Computed values

Formula, Space group, Functional, Result
Pt3PdSr2Ge4, "P-4m2, tetragonal", DFT-r2SCAN, "resistivity × MFP, worst axis 48.2 ×10⁻¹⁶ Ω m²"
GaAgPt2Sc4, "R-3m, rhombohedral", DFT-r2SCAN, "resistivity × MFP, worst axis 14.7 ×10⁻¹⁶ Ω m²"
Sc3GeN, P4/mbm, DFT-r2SCAN, "resistivity × MFP, worst axis 19.9 ×10⁻¹⁶ Ω m²; current spin polarisation P -6 %"
Ga2PtNi, "C2/m, monoclinic", DFT-r2SCAN, "resistivity × MFP, worst axis 15.6 ×10⁻¹⁶ Ω m²"
BiZrY, "P4/nmm, tetragonal", r2SCAN+rVV10, "resistivity × MFP, worst axis 51.6 ×10⁻¹⁶ Ω m²; current spin polarisation P 17 %"
Co3Zr, "R-3m, rhombohedral", DFT-r2SCAN, "resistivity × MFP, worst axis 17.4 ×10⁻¹⁶ Ω m²; current spin polarisation P 43 %"
Y5Te, "Cm, monoclinic", DFT-r2SCAN, "resistivity × MFP, worst axis 96.5 ×10⁻¹⁶ Ω m²; current spin polarisation P 1 %"
SnAg2Sc8, "C2/m, monoclinic", DFT-r2SCAN, "resistivity × MFP, worst axis 69.5 ×10⁻¹⁶ Ω m²"
BiPd5Mg4, "P4/mmm, tetragonal", DFT-r2SCAN, "resistivity × MFP, worst axis 19.0 ×10⁻¹⁶ Ω m²"
Cu3Mg2Ge, "R-3m, rhombohedral", DFT-r2SCAN, "resistivity × MFP, worst axis 12.9 ×10⁻¹⁶ Ω m²"
La3Pt2Zn2Si4, Immm, DFT-r2SCAN, "resistivity × MFP, worst axis 49.0 ×10⁻¹⁶ Ω m²"
Sr2Pd3InAs4, P-4m2, DFT-r2SCAN, "resistivity × MFP, worst axis 35.7 ×10⁻¹⁶ Ω m²"
Au2Ni3Sr, "P6/mmm, hexagonal", DFT-r2SCAN, "resistivity × MFP, worst axis 18.9 ×10⁻¹⁶ Ω m²; current spin polarisation P 43 %"
ScCuGa2, Pnma, DFT-r2SCAN, "resistivity × MFP, worst axis 36.7 ×10⁻¹⁶ Ω m²"
SmOs2B2, Fddd, DFT-r2SCAN, "resistivity × MFP, worst axis 46.7 ×10⁻¹⁶ Ω m²"
GaAg2Sc, "P63/mmc, hexagonal", DFT-r2SCAN, "resistivity × MFP, worst axis 18.5 ×10⁻¹⁶ Ω m²"
CuPt6Ni, "P4/mmm, tetragonal", DFT-r2SCAN, "resistivity × MFP, worst axis 8.93 ×10⁻¹⁶ Ω m²"
IrNi5Ti6, "C2/m, monoclinic", DFT-r2SCAN, "resistivity × MFP, worst axis 35.5 ×10⁻¹⁶ Ω m²"
Sr3Zn4Ga2, C2/m, DFT-r2SCAN, "resistivity × MFP, worst axis 34.0 ×10⁻¹⁶ Ω m²; current spin polarisation P 3 %"
Co4RuAl5, P4/mmm, DFT-r2SCAN, "resistivity × MFP, worst axis 27.2 ×10⁻¹⁶ Ω m²"
TlPd5Te, "P4/mmm, tetragonal", DFT-r2SCAN, "resistivity × MFP, worst axis 20.2 ×10⁻¹⁶ Ω m²"
Pd2LuSi, "Pnma, orthorhombic", DFT-r2SCAN, "resistivity × MFP, worst axis 43.4 ×10⁻¹⁶ Ω m²"
Zn9AgMn2, "P4/mmm, tetragonal", DFT-r2SCAN, "resistivity × MFP, worst axis 20.4 ×10⁻¹⁶ Ω m²"
Pt4PdMn5, "Pmmm, orthorhombic", DFT-r2SCAN, "resistivity × MFP, worst axis 70.8 ×10⁻¹⁶ Ω m²"